RhPt₈Pd₂(0 0 1) (space group C2/m, No. 12), t_film = 11.9 Å by HSE06 => near-Fermi-level density of states (DOS, window half-width ≈ 0.2 eV) 1.144 states/eV per atom
TiPtGe2 (space group Pmc21), (010) surface, 12.9 Å film by LDA => near-Fermi-level density of states (DOS, window half-width ≈ 0.2 eV) 0.692 states/eV per atom